Relaxed structures from a DFT study of these cases:
- Zr in place of one Mo atom in the top plane of the stepped Mo(321) surface
- Zr in place of one Mo atom 0.7 Å below the stepped Mo(321) surface
- Zr in place of one Mo atom 2.3 Å below the stepped Mo(321) surface
- Zr in place of one Mo atom 4.0 Å below the stepped Mo(321) surface

They can include metastable forms, forms that only their symmetry keeps from distorting, and reference structures, such as a clean host or a free molecule. Many lattices were held, and may come from another functional. Learned potentials proposed many of the starting structures, and made any amorphous part.

A slab (38 Mo and 1 Zr atoms), relaxed in rev-vdW-DF2 with the first 12 atoms held:
39
Lattice="8.1806 0 0 -3.6358 6.802 0 0 0 23.6" pbc="T T F"
Mo 0.909 1.943 5.5
Mo 3.636 1.943 5.5
Mo 6.363 1.943 5.5
Mo 0 4.373 6.341
Mo 2.727 4.373 6.341
Mo 5.454 4.373 6.341
Mo 0 0 7.183
Mo 2.727 0 7.183
Mo 5.454 0 7.183
Mo -0.909 2.429 8.025
Mo 1.818 2.429 8.025
Mo 4.545 2.429 8.025
Mo -1.85 4.843 8.81
Mo 0.875 4.845 8.809
Mo 3.608 4.841 8.811
Mo 0.879 0.47 9.679
Mo 3.61 0.467 9.685
Mo 6.333 0.469 9.684
Mo -0.009 2.906 10.521
Mo 2.712 2.906 10.527
Mo 5.446 2.91 10.534
Mo -0.908 5.337 11.368
Mo 1.828 5.338 11.369
Mo 4.547 5.344 11.374
Mo 4.546 0.949 12.225
Mo 1.827 0.965 12.22
Mo 7.278 0.963 12.229
Mo 3.624 3.389 13.038
Mo 6.35 3.386 13.04
Mo 0.873 3.396 13.082
Mo -2.754 5.809 13.907
Mo -0.011 5.845 13.896
Mo 2.702 5.824 13.91
Mo -0.052 1.396 14.641
Mo 2.667 1.404 14.641
Mo 5.404 1.456 14.646
Mo 1.831 3.83 15.36
Mo 4.451 3.846 15.374
Zr -0.978 3.914 15.688

A slab (38 Mo and 1 Zr atoms), relaxed in rev-vdW-DF2 with the first 12 atoms held:
39
Lattice="8.1806 0 0 -3.6358 6.802 0 0 0 23.6" pbc="T T F"
Mo 0.909 1.943 5.5
Mo 3.636 1.943 5.5
Mo 6.363 1.943 5.5
Mo 0 4.373 6.341
Mo 2.727 4.373 6.341
Mo 5.454 4.373 6.341
Mo 0 0 7.183
Mo 2.727 0 7.183
Mo 5.454 0 7.183
Mo -0.909 2.429 8.025
Mo 1.818 2.429 8.025
Mo 4.545 2.429 8.025
Mo -1.85 4.846 8.804
Mo 0.878 4.846 8.81
Mo 3.6 4.847 8.811
Mo 0.882 0.467 9.68
Mo 3.607 0.465 9.687
Mo 6.338 0.474 9.685
Mo -0.016 2.908 10.524
Mo 2.711 2.908 10.517
Mo 5.438 2.914 10.52
Mo -0.905 5.338 11.364
Mo 1.814 5.33 11.373
Mo 4.55 5.337 11.363
Mo 1.803 0.975 12.249
Mo 4.551 0.971 12.207
Mo 7.271 0.954 12.225
Mo 3.64 3.409 13.041
Mo -1.783 3.374 13.075
Mo 0.908 3.392 13.061
Mo -2.738 5.787 13.864
Mo -0.027 5.836 13.907
Mo 2.684 5.834 13.886
Mo 5.328 1.448 14.626
Mo 2.735 1.459 14.638
Zr -0.063 1.349 14.98
Mo 1.782 3.872 15.374
Mo 4.496 3.908 15.373
Mo -0.946 3.975 15.405

A slab (38 Mo and 1 Zr atoms), relaxed in rev-vdW-DF2 with the first 12 atoms held:
39
Lattice="8.1806 0 0 -3.6358 6.802 0 0 0 23.6" pbc="T T F"
Mo 0.909 1.943 5.5
Mo 3.636 1.943 5.5
Mo 6.363 1.943 5.5
Mo 0 4.373 6.341
Mo 2.727 4.373 6.341
Mo 5.454 4.373 6.341
Mo 0 0 7.183
Mo 2.727 0 7.183
Mo 5.454 0 7.183
Mo -0.909 2.429 8.025
Mo 1.818 2.429 8.025
Mo 4.545 2.429 8.025
Mo -1.855 4.848 8.808
Mo 0.877 4.845 8.802
Mo 3.598 4.849 8.809
Mo 0.878 0.47 9.676
Mo 3.599 0.456 9.689
Mo 6.33 0.466 9.682
Mo -0.003 2.903 10.518
Mo 2.713 2.903 10.519
Mo 5.42 2.895 10.499
Mo 1.818 5.342 11.377
Mo -0.889 5.369 11.354
Mo 4.531 5.36 11.383
Mo 1.83 0.946 12.248
Mo 7.296 0.933 12.229
Mo 4.547 0.954 12.251
Zr -1.82 3.404 13.073
Mo 0.953 3.386 13.059
Mo 3.586 3.396 13.076
Mo -2.781 5.839 13.974
Mo -0.009 5.795 13.972
Mo 2.698 5.826 13.951
Mo -0.056 1.433 14.675
Mo 2.663 1.419 14.672
Mo 5.348 1.392 14.691
Mo 4.454 3.839 15.396
Mo 1.746 3.838 15.459
Mo -0.776 3.871 15.498

A slab (38 Mo and 1 Zr atoms), relaxed in rev-vdW-DF2 with the first 12 atoms held:
39
Lattice="8.1806 0 0 -3.6358 6.802 0 0 0 23.6" pbc="T T F"
Mo 0.909 1.943 5.5
Mo 3.636 1.943 5.5
Mo 6.363 1.943 5.5
Mo 0 4.373 6.341
Mo 2.727 4.373 6.341
Mo 5.454 4.373 6.341
Mo 0 0 7.183
Mo 2.727 0 7.183
Mo 5.454 0 7.183
Mo -0.909 2.429 8.025
Mo 1.818 2.429 8.025
Mo 4.545 2.429 8.025
Mo -1.842 4.844 8.805
Mo 0.874 4.847 8.81
Mo 3.592 4.837 8.787
Mo 0.898 0.497 9.666
Mo 3.607 0.47 9.685
Mo 6.323 0.478 9.688
Mo -0.008 2.905 10.535
Mo 2.709 2.901 10.538
Mo 5.456 2.868 10.522
Mo -0.854 5.344 11.404
Mo 1.776 5.344 11.396
Zr 4.548 5.339 11.397
Mo 1.839 0.968 12.255
Mo 4.559 0.964 12.26
Mo 7.276 0.997 12.273
Mo -1.797 3.381 13.095
Mo 0.919 3.397 13.091
Mo 3.634 3.366 13.115
Mo -2.73 5.835 14.019
Mo -0.013 5.82 13.968
Mo 2.71 5.825 13.971
Mo -0.053 1.447 14.687
Mo 5.396 1.431 14.693
Mo 2.683 1.456 14.674
Mo -0.925 3.84 15.427
Mo 4.542 3.836 15.434
Mo 1.788 3.85 15.428
